Computed values

Crystal; Method; Remark; Result
single In atom on free-standing ML 1T-TiS2 with a top-bottom S vacancy pair at the shortest possible separation; HSE06+rVV10 on r2SCAN+rVV10 geometries; "not checked against measurements; the empty opening is metastable; assumes that the spin changes freely"; permeation barrier across the sheet, referenced to the landing site 1.72 eV
one K atom on defect-free freestanding single-layer 1T-SnS2; rev-vdW-DF2 on r2SCAN+rVV10 geometries; "not checked against measurements; may not be converged"; permeation barrier across the sheet, referenced to the landing site 4.50 eV
lone yttrium adatom on suspended monolayer 1H-WS2 with one W and three of its coordinating S atoms missing, cut from the upper surface; RPBE on r2SCAN+rVV10 geometries; "not checked against measurements; leaving the opening costs more"; "Eb(top→bottom) through the sheet, referenced to the landing site 0.66 eV; activation energy for passing through the sheet from below, starting from the landing site 0.30 eV; ΔE‡ for passage through the sheet from the most stable site 0.83 eV"
lone Sn atom on a substrate-free pristine hexagonal bilayer SiO2 membrane; HSE06+rVV10 on r2SCAN+rVV10 geometries; not checked against measurements; permeation barrier across the sheet, referenced to the landing site 1.71 eV
one Pd adatom on freestanding intact graphene with the in-plane lattice expanded by 2% biaxially; HSE06+rVV10 on r2SCAN+rVV10 geometries; not checked against measurements; permeation barrier across the sheet, referenced to the landing site 11.01 eV
one Ru adatom on freestanding intact graphene with the in-plane lattice expanded by 2% biaxially; HSE06+rVV10 on r2SCAN+rVV10 geometries; "not checked against measurements; the saddle is unconfirmed; assumes that the spin changes freely"; permeation barrier across the sheet, referenced to the landing site 8.24 eV
single Zn adatom on free-standing pristine graphene; r2SCAN+rVV10; not checked against measurements; permeation barrier across the sheet, referenced to the landing site 10.41 eV
one Ni atom on suspended single-layer 1H-MoTe2 containing one Mo vacancy; rev-vdW-DF2 on r2SCAN+rVV10 geometries; "not checked against measurements; a trap on the path costs more to leave; assumes that the spin changes freely; this method shows no barrier at that structure"; permeation barrier across the sheet, referenced to the landing site -0.03 eV
one Mg atom on defect-free freestanding single-layer 1T-TiS2; HSE06+rVV10 on r2SCAN+rVV10 geometries; not checked against measurements; permeation barrier across the sheet, referenced to the landing site 2.80 eV
one Cu atom on free-standing monolayer h-BN with a single B vacancy, at 2% biaxial tension; RPBE on r2SCAN+rVV10 geometries; "not checked against measurements; leaving the opening costs more"; permeation barrier across the sheet, referenced to the landing site 0.76 eV
one V atom on a free-standing trigonal-prismatic (1H) MoS2 monolayer missing two adjacent S atoms from its upper face; r2SCAN+rVV10; "not checked against measurements; from below, a trap on the path costs more to leave"; "Eb(top→bottom) through the sheet, referenced to the landing site 2.59 eV; activation energy for passing through the sheet from below, starting from the landing site 1.27 eV"
one tin atom on an unsupported 1H-phase MoSe2 monolayer with one selenium vacancy on the upper side; r2SCAN+rVV10; "not checked against measurements; assumes that the spin changes freely"; "Eb(top→bottom) through the sheet, referenced to the landing site 5.84 eV; activation energy for passing through the sheet from below, starting from the landing site 3.68 eV"
one Sn atom on suspended single-layer 1H-TaS2 containing one Ta vacancy; rev-vdW-DF2; "not checked against measurements; a trap on the path costs more to leave; leaving the opening costs more"; permeation barrier across the sheet, referenced to the landing site 0.49 eV
one Li atom on defect-free freestanding single-layer 1T-TiS2; HSE06+rVV10 on r2SCAN+rVV10 geometries; not checked against measurements; permeation barrier across the sheet, referenced to the landing site 3.06 eV
one Ru atom on a free-standing trigonal-prismatic (1H) MoS2 monolayer missing two adjacent S atoms from its upper face; rev-vdW-DF2 on r2SCAN+rVV10 geometries; "not checked against measurements; from below, a trap on the path costs more to leave"; "Eb(top→bottom) through the sheet, referenced to the landing site 2.79 eV; activation energy for passing through the sheet from below, starting from the landing site 0.89 eV"
one tantalum atom on an unsupported 1H-phase WSe2 monolayer with one selenium vacancy on the upper side; rev-vdW-DF2 on r2SCAN+rVV10 geometries; "not checked against measurements; from below, a trap on the path costs more to leave; assumes that the spin changes freely"; "Eb(top→bottom) through the sheet, referenced to the landing site 4.68 eV; activation energy for passing through the sheet from below, starting from the landing site 0.01 eV"
one Ag atom on free-standing monolayer 1T-HfSe2 with two Se vacancies, one in each face and as close as they can be; r2SCAN+rVV10; "not checked against measurements; the empty opening is metastable; leaving the opening costs more"; permeation barrier across the sheet, referenced to the landing site 1.03 eV
one Ti adatom on freestanding intact graphene with the in-plane lattice expanded by 2% biaxially; rev-vdW-DF2 on r2SCAN+rVV10 geometries; "not checked against measurements; assumes that the spin changes freely"; permeation barrier across the sheet, referenced to the landing site 6.14 eV
Cr adatom on free-standing single-layer 1H-MoS2 with a 21.8° tilt boundary of 5- and 7-fold rings containing Mo-Mo bonds; RPBE on r2SCAN+rVV10 geometries; "not checked against measurements; assumes that the spin changes freely; leaving the opening costs more"; permeation barrier across the sheet, referenced to the landing site 0.74 eV
one Ti atom on a free-standing 1H-MoSe2 monolayer with a top-bottom Se vacancy pair at the closest possible separation; r2SCAN+rVV10; "not checked against measurements; leaving the opening costs more"; permeation barrier across the sheet, referenced to the landing site 2.23 eV
one Ta atom on a free-standing 1H-MoS2 monolayer with a top-bottom S vacancy pair at the closest possible separation; HSE06+rVV10 on r2SCAN+rVV10 geometries; not checked against measurements; permeation barrier across the sheet, referenced to the landing site 3.31 eV
single Ni adatom on suspended graphene with one C vacancy, biaxially stretched by 4%; RPBE on r2SCAN+rVV10 geometries; "not checked against measurements; leaving the opening costs more"; permeation barrier across the sheet, referenced to the landing site 1.18 eV
one vanadium atom on free-standing monolayer 1H-TaS2 with one tantalum vacancy; rev-vdW-DF2; "not checked against measurements; the atom falls into the opening, which then holds it; a hop in from further out wasn't calculated; leaving the opening costs more"; permeation barrier across the sheet, referenced to the landing site 0.00 eV
one Sn atom on free-standing monolayer 1H-MoS2 with O in place of both S atoms of one column; RPBE on r2SCAN+rVV10 geometries; "not checked against measurements; assumes that the spin changes freely"; permeation barrier across the sheet, referenced to the landing site 5.69 eV